Crystal & Space group & Case & Method & Remark & Result \\
\hline
diamond cubic Si & Fd-3m & Pt on Si's site next to interstitial H, net spin 0 μB at charge +1 and 1 μB at charge 0 & r2SCAN & - & configuration-coordinate difference ΔQ between the q = +1 and q = 0 equilibrium geometries 2.94 amu^½ Å; maximum ionic displacement between the +1 and 0 charge states 0.49 angstrom \\
gaseous IrF2(NH2) & - & name: amidodifluoroiridium & ωB97M-V without VV10//ωB97X-D3(BJ) & not checked against measurements & mean electronic polarisability at zero frequency 7.08 Å3 \\
surface reaction AlI* ⟶ Al* + I* on the Al/Ir-terminated IrAl(110) slab & - & - & RPBE//rev-vdW-DF2 & - & E_a from the adsorbed reactant 0.87 eV; E_a,app (from the gas-phase reactant) -2.13 eV \\
gaseous InCl2(NH3) & - & name: amminedichloroindium & binary-encounter-Bethe (BEB) theory on Hartree-Fock orbitals with an ωB97M-V threshold & not checked against measurements & peak total electron-impact ionisation cross-section 13.3 Å²; electron energy at the ionization cross section maximum 72 eV \\
HCN_ad → CH_ad + N_ad on TaN(10-11) (ε phase, N termination) & - & - & r²SCAN+rVV10//rev-vdW-DF2 & the same calculation in rev-vdW-DF2 missed its lab check; the barrier may be too low, as DFT didn't follow the whole path & E_a from the adsorbed reactant 2.20 eV; E_a,app (from the gas-phase reactant) -1.45 eV \\
monoclinic HfO2 & - & F_i defect, net spin 2 μB at charge +1 and 1 μB at charge 0, in a metastable form at charge +1 & DD-r²SCAN & the same atoms are lower as another defect; such values missed their lab check & effective phonon energy ħΩ in charge state +1, along the +1/0 configuration coordinate 25 meV; relaxation energy in charge state 0, from the equilibrium geometry of charge state +1 1.34 eV; mean number of phonons emitted (Huang–Rhys factor) on relaxing in charge state 0 from the charge +1 geometry 42; effective phonon energy ħΩ in charge state 0, along the +1/0 configuration coordinate 27 meV; luminescence band width at 0 K for capture of an electron by the defect with charge +1 0.53 eV \\
the reaction Al(acac)(CH3)* → Al(CH3)* + acac* on Al/Sc-terminated Al3Sc(111) & - & acac: acetylacetonate & rev-vdW-DF2 & DFT didn't follow the whole path & TS Al···O distance (bond cleavage) 1.82 angstrom; magnitude of the imaginary vibrational wavenumber at the saddle point, slab kept rigid 122 cm^-1; total net Bader charge of the adsorbed species in the TS geometry -1.98 e; zero-point energy correction to the forward activation energy 0.00 eV \\
initially clean m-ZrO2(-111) with an adsorbed HCl density of 1.5 × 10¹⁴ cm⁻² & - & 1.33 nm² cell & r²SCAN+rVV10 & - & Q_Bader (mean, before modification) of surface O that ends up bonded to 1 added H -1.21 e; mean Bader charge of surface O bonded to 1 added H, after modification -1.28 e; pre-modification average O–Zr back-bond distance (bonds that remain unbroken) at surface O sites that bind 1 added H 1.979 angstrom; ⟨d(O–Zr)⟩ of the intact back bonds after modification for surface O bonded to 1 of the added H atoms 2.186 angstrom \\
LiPt7 & Fm-3m & - & PBEsol & not checked against measurements & Fermi surface area (both spin channels included) 58.7 Å⁻²; average Fermi velocity 5.28 ×10⁵ m/s; electronic density of states at the Fermi energy, N(E_F) 1.17 states/(eV atom) \\
Al adatom on the P6/mmm Zr4Al3(10-11) slab terminated by a plane of Al and Zr atoms & - & top atoms shifted to the lowest form found in the cut's own cell & RPBE & the same calculation in r2SCAN missed its lab check on pure metals' adatoms; uses lower magnetic states in which it wasn't relaxed & activation energy for migration along [010] 0.21 eV; activation energy for diffusion along [010] (formation + migration), stoichiometric crystal at 300 °C 1.09 eV; migration energy E_m for motion across [010] 0.98 eV; E_f + E_m, diffusion ⊥ [010], stoichiometric, 300 °C 1.86 eV \\
a-InGaZnO4 (cooling rate 3 K/ps) & - & O atom (bonded to 2 Ga and 1 Zn at 1.83 to 1.88 Å), defect-free, quenched sample 8 & LAK on r²SCAN geometries & such values missed their lab check; a learned potential made the glass & ¹⁷O quadrupolar coupling constant C_Q 5.30 MHz \\
*CH2CHCHCH2 → *CH2CHCCH2 + *H over Ru(10-15) & - & - & rev-vdW-DF2 & - & TS C···H distance (bond cleavage) 1.63 angstrom; magnitude of the imaginary vibrational wavenumber at the saddle point, slab kept rigid 827 cm^-1; total net Bader charge of the adsorbed species in the TS geometry -0.62 e; zero-point energy correction to the forward activation energy -0.20 eV \\
defect complex of an oxygen vacancy and an added hydrogen atom near the a-HfO2/a-In2O3 heterointerface & - & 5.4 Å into the amorphous HfO2 from interface 1 & HSE06 & one site in one model; a nearby site is lower; a lower state of another sort isn't counted; a lower structure may be missing; the passivant doesn't stay bonded at the defect; includes a wider rearrangement of the stack; not checked against measurements & binding energy (positive if bound) relative to interstitial H 5.4 Å into the amorphous HfO2, Fermi level at the VBM of amorphous In2O3 1.69 eV; energy to release H to an interstitial site 5.4 Å into amorphous HfO2, Fermi level at the CBM of amorphous In2O3 1.69 eV \\
a-InGaZnO (In:Ga:Zn = 2:1:3) & - & O atom (bonded to 2 In, 1 Ga and 1 Zn; 3.02 Å from the defect) at an O vacancy (charge 0; the missing O was bonded to 1 In, 2 Ga and 1 Zn; nearest metals Ga at 1.5 Å, In at 1.9 Å, Zn at 2.0 Å, Ga at 2.4 Å and In at 3.2 Å) & HSE06 on r²SCAN geometries & such values missed their lab check; a learned potential made the glass & ¹⁷O quadrupolar coupling constant C_Q 2.92 MHz \\
an isolated pair of neutral Y and Tc atoms & - & lowest electronic state found, relative to the separate atoms & scalar-relativistic Hartree-Fock & not checked against measurements & E_int at R = 0.3 Å 10163.6 eV; E_int at R = 0.35 Å 6866.1 eV; E_int at R = 0.4 Å 4895.6 eV; E_int at R = 0.45 Å 3449.1 eV; E_int at R = 0.5 Å 2470.0 eV; E_int at R = 0.6 Å 1378.0 eV \\
cluster of 2 Sn atoms on adsorbate-free tetragonal W2N(001) isostructural with β-Mo2N & - & lowest form found, unreacted with the surface & PBEsol & the same calculation in r2SCAN+rVV10 missed its lab check; the program warned about an electronic state; the surface is metastable, as it has a lower form & binding energy per atom relative to free atoms (positive = bound) 4.46 eV \\
clean C54-TiSi2(001) & - & reaction MoO2Cl2 → MoO2Cl* + Cl* at a full inhibitor layer of butanethiol (bound by BuSH → C4H9S* + H*; 5.1 per nm²), less one molecule per cell,, 1.57 nm² cell, gas at 10 Pa & transition-state theory on optB88-vdW//r²SCAN+rVV10 & not checked against measurements; from a constrained structure, not a true saddle; other bonds change too; the slab has a lower form; with estimated vibrations & decadic logarithm of the reverse reaction rate constant, k in s⁻¹, at 400 °C 11.3 \\
fluorite-type PtAl2 & Fm-3m & - & HSE06 & not checked against measurements & Fermi surface area (both spin channels included) 37.6 Å⁻²; average Fermi velocity 12.5 ×10⁵ m/s; electronic density of states at the Fermi energy, N(E_F) 0.338 states/(eV atom) \\
gas-phase dissociative ionization e⁻ + ScMe2(OH) → ScMe(OH)⁺ + CH3 + 2 e⁻ & - & - & B2GP-PLYP-D3(BJ)//ωB97X-D3(BJ) & not checked against measurements & 0 K thermochemical threshold energy 8.95 eV \\
CHCF on Ir(111) & - & - & optB88-vdW//rev-vdW-DF2 & the same calculation in rev-vdW-DF2 missed its lab check & energy of adsorption (negative = exothermic) -3.59 eV; formation energy relative to CH4(g), HF(g) and H2(g) 2.26 eV \\
4H-SiC & P6_3mc & Ir_Si defect, on the hexagonal site of Si, net spin 1 μB at charge 0 and 2 μB at charge -1 & r2SCAN & such values missed their lab check & emission bandwidth at 0 K for hole capture by a center of charge -1 0.35 eV \\
non-crystalline TiO2 with 4.1 surface OH groups per square nanometer & - & reaction C4H10O3P* + H2 → BuPO3H2 + H* at a full inhibitor layer of butylphosphonic acid (bound by BuPO3H2 + OH* → PC4H10O3* + H2O; 3.4 per nm²), 1.46 nm² cell, gas at 10 Pa & transition-state theory on optB88-vdW//r²SCAN+rVV10 & r2SCAN+rVV10 missed its lab check on layers' densities and losses; a lower path may exist; no saddle was found; one patch of a glass that a learned potential made & lg of the reactive collision probability at the surface at 250 °C -29.1 \\
AlN(10-10) passivated with one NH2 group on every outermost Al and one H atom on every outermost N & - & band of the antisymmetric N-H stretch of weakly hydrogen-bonded NH2 bonded to Al (6 modes per cell) at the reacting site before the step N-H* + HfCl4 → N-HfCl3* + HCl, 0.9 nm² cell & PBEsol & - & intensity-weighted harmonic frequency ΣI_iω_i/ΣI_i 3467 cm^-1 \\
P at the coincidence-site-lattice interface Ru(0001)/β-Si3N4(0001) & - & one solute atom per 1.58 nm², matched at 25:3 surface cells, rotated by 30°, Si3N4 strained by 2.6% and 2.6% & PBEsol & the same calculation in r2SCAN missed its lab check; an idealized interface, with no sites tried inside the Si3N4 & Rice-Wang strengthening energy per solute atom (positive = strengthening, negative = embrittling), solute remaining on the Ru surface -0.42 eV \\